First-principles data

## a free-standing (001) film of 6 cation layers cut from monoclinic (P21/c) HfO2, with 1 HCl taken up on each face per 26 Å² cell
r2SCAN+rVV10 results
remark: not checked against measurements
ECoN in cation layer 1 from the surface (mean of both sides): 5.5
ECoN in cation layer 2 from the surface (mean of both sides): 6.7
ECoN in cation layer 3 from the surface (mean of both sides): 6.7

## isolated slab with 6 metal-atom layers built from bulk antipolar Pbca Hf$_{0.5}$Zr$_{0.5}$O$_2$ in the (010) orientation, indices defined for lattice constants 10.0, 5.2, 5.1 Å, hafnium and zirconium occupying alternate planes, double-sided adsorption with 2 H$_2$O per side in a 51 Å² cell
r2SCAN+rVV10 results
remark: not checked against measurements; sensitive to the arrangement of H
ECoN in cation layer 1 (numbered from the side with the higher vacuum level): 6.2
ECoN in cation layer 2 (numbered from the side with the higher vacuum level): 6.9
ECoN in cation layer 3 (numbered from the side with the higher vacuum level): 6.9
ECoN in cation layer 4 (numbered from the side with the higher vacuum level): 6.8
ECoN in cation layer 5 (numbered from the side with the higher vacuum level): 6.8
ECoN in cation layer 6 (numbered from the side with the higher vacuum level): 6.2